Computed values

LiTaIr2 (space group Fm-3m) was studied in r²SCAN, where its bulk modulus equals 243 GPa.